Computed values

Calculations on the second transition state in the aqueous cleavage of the Si-N bond of Si(NHSiH3)2(OH)-NHSiH3 (a cluster model of silicon nitride) by H2O2 (keeping its O-O bond) (3 further explicit waters, etchant at 1 mol/L, associative path; at this point: Si-N breaks) with B3LYP-D4/C-PCM yield a Si(central)–N(leaving) bond length of 2.499 Å and an absolute value of the imaginary frequency of 108 1/cm.
Calculations on the third transition state in the aqueous cleavage of the Si-N bond of Si(OSiH3)(NH2)2-NHSiH3 (a cluster model of silicon oxynitride) by F⁻ with NH4⁺ (3 further explicit waters, etchant at 1 mol/L, its parts already together, associative path; at this point: Si-N breaks) with B3LYP-D4/C-PCM yield a Si(central)–N(leaving) bond length of 2.508 Å and an absolute value of the imaginary frequency of 135 1/cm.
Calculations on the reaction intermediate for Si–N bond cleavage by H$_2$PO$_4$⁻ in the SiCN cluster model Si(CH$_2$SiH$_3$)(OH)$_2$-NHSiH$_3$ in aqueous solution (3 further explicit waters, etchant at 1 mol/L, associative path; at this point: adduct) with B3LYP-D4/C-PCM yield a Si(central)–N(leaving) bond length of 2.114 Å.
With B3LYP-D4/C-PCM, we obtain for the fifth intermediate in the aqueous cleavage of the Si-N bond of Si(NH2)2(OH)-NHSiH3 (a cluster model of silicon nitride) by acid hydrolysis with H3O⁺ (4 further explicit waters, etchant at 1 mol/L, associative path; at this point: adduct) a Si(central)–N(leaving) bond length of 1.990 Å.
With B3LYP-D4/C-PCM, we obtain for the third intermediate in the aqueous cleavage of the Si-N bond of Si(OH)F2-NHSiH3 (a cluster model of silicon nitride) by HO2⁻ (keeping its O-O bond) (3 further explicit waters, etchant at 1 mol/L, associative path; at this point: adduct) a Si(central)–N(leaving) bond length of 2.061 Å.
With B3LYP-D4/C-PCM, we obtain for the second transition state in the aqueous cleavage of the Si-N bond of SiF3-NHBH2 (a cluster model of SiBN) by HF with H3O⁺ (3 further explicit waters, etchant at 1 mol/L, its parts already together, associative path; at this point: H transfer) a Si(central)–N(leaving) bond length of 1.826 Å and an absolute value of the imaginary frequency of 400 1/cm.
With B3LYP-D4/C-PCM, we obtain for the first transition state in the aqueous cleavage of the Si-N bond of Si(NHSiH3)2(NH2)-NH2 (a cluster model of silicon nitride) by OH⁻ with N(CH3)4⁺ (3 further explicit waters, etchant at 1 mol/L, its parts already together, associative path; at this point: Si-O forms) a Si(central)–N(leaving) bond length of 1.755 Å, an absolute value of the imaginary frequency of 136 1/cm, an internuclear distance of the nascent Si–O bond of 2.522 Å and a ∠(incoming group···central atom–leaving group) of 80 °.
With B3LYP-D4/C-PCM, we obtain for the Si(NH$_2$)$_2$(OH)-NHSiH$_3$ cluster model of silicon nitride at the fourth transition state of its aqueous Si-N bond cleavage by HF (4 further explicit waters, etchant at 1 mol/L, associative path; at this point: Si-N breaks) a Si(central)–N(leaving) bond length of 2.775 Å and an absolute value of the imaginary frequency of 68 1/cm.
With B3LYP-D4/C-PCM, we obtain for the first transition state in the aqueous cleavage of the Si-N bond of Si(NH2)(OH)2-NH2 (a cluster model of silicon nitride) by F⁻ with NH4⁺ (3 further explicit waters, etchant at 1 mol/L, its parts already together, associative path; at this point: Si-F forms) a Si(central)–N(leaving) bond length of 1.734 Å, an absolute value of the imaginary frequency of 149 1/cm, an internuclear distance of the nascent Si–F bond of 2.267 Å and a ∠(incoming group···central atom–leaving group) of 81 °.
With B3LYP-D4/C-PCM, we obtain for the first intermediate in the aqueous cleavage of the Si-N bond of Si(NHSiH3)(NH2)2-NH2 (a cluster model of silicon nitride) by HO2⁻ (keeping its O-O bond) (3 further explicit waters, etchant at 1 mol/L, associative path; at this point: adduct) a Si(central)–N(leaving) bond length of 1.839 Å, a d(Si–O) of the new bond of 1.923 Å and an angle subtended at the central atom by the added group and the leaving group of 174 °.
With B3LYP-D4/C-PCM, we obtain for TS1 of aqueous Si-N scission by H$_2$PO$_4$⁻ (silicon nitride modeled as the cluster Si(NH$_2$)F$_2$-NHSiH$_3$) (3 further explicit waters, etchant at 1 mol/L, associative path; at this point: Si-O forms and H transfer) a Si(central)–N(leaving) bond length of 1.696 Å, an absolute value of the imaginary frequency of 137 1/cm, an internuclear distance of the nascent Si–O bond of 2.311 Å and a ∠(incoming group···central atom–leaving group) of 81 °.
With B3LYP-D4/C-PCM, we obtain for the fourth transition state in the aqueous cleavage of the Si-N bond of Si(OH)3-NHSiH3 (a cluster model of silicon nitride) by F⁻ (4 further explicit waters, etchant at 1 mol/L, associative path; at this point: Si-N breaks) a Si(central)–N(leaving) bond length of 2.370 Å and an absolute value of the imaginary frequency of 180 1/cm.
With B3LYP-D4/C-PCM, we obtain for the second transition state for cleavage of the Si-N bond in the silicon nitride cluster model Si(NH$_2$)$_2$(OH)-NHSiH$_3$ by aqueous OH⁻ (2 further explicit waters, etchant at 1 mol/L, associative path; at this point: Si-N breaks and 2 H transfers) a Si(central)–N(leaving) bond length of 2.038 Å and an absolute value of the imaginary frequency of 1055 1/cm.
With B3LYP-D4/C-PCM, we obtain for the second intermediate in the aqueous cleavage of the Si-N bond of Si(SiH3)2(NH2)-NHSiH3 (a cluster model of silicon-rich nitride) by water (3 further explicit waters, in pure water, associative path; at this point: adduct) a Si(central)–N(leaving) bond length of 2.138 Å, a d(Si–O) of the new bond of 1.646 Å and an angle subtended at the central atom by the added group and the leaving group of 87 °.
With B3LYP-D4/C-PCM, we obtain for the third stable intermediate on the NH$_3$-assisted aqueous hydrolysis pathway for Si-N bond breaking in Si(NHSiH$_3$)(NH$_2$)$_2$-NH$_2$ as a cluster model of silicon nitride (3 further explicit waters, etchant at 1 mol/L, associative path; at this point: adduct) a Si(central)–N(leaving) bond length of 2.120 Å, a d(Si–O) of the new bond of 1.732 Å and an angle subtended at the central atom by the added group and the leaving group of 177 °.
With B3LYP-D4/C-PCM, we obtain for the second intermediate in the aqueous cleavage of the Si-N bond of Si(OSiH3)2(NH2)-NHSiH3 (a cluster model of silicon oxynitride) by HO2⁻ (keeping its O-O bond) (3 further explicit waters, etchant at 1 mol/L, associative path; at this point: adduct) a Si(central)–N(leaving) bond length of 2.007 Å.
Calculations on the gas-phase protolysis Si(CH3)(N(CH3)2)(NH2)2 + NH3 → Si(N(CH3)2)(NH2)3 + CH4 with ωB97X-D3(BJ) yield a Si-N distance (new bond, first product) of 1.72 Å, a Mayer bond order (MBO) of the newly formed Si–N bond in the first product of 1.22, a Si Hirshfeld charge (first product) of 0.47 e, an interatomic distance R(H-C) of the newly created bond in the second product of 1.10 Å and a H-C Mayer BO (bond formed, product 2) of 1.00.
Calculations on the second transition state in the aqueous cleavage of the Si-N bond of SiF3-N(CH3)2 (a cluster model of SiCN) by HF2⁻ (3 further explicit waters, etchant at 1 mol/L, associative path; at this point: 2 H transfers) with B3LYP-D4/C-PCM yield a Si(central)–N(leaving) bond length of 1.794 Å and an absolute value of the imaginary frequency of 880 1/cm.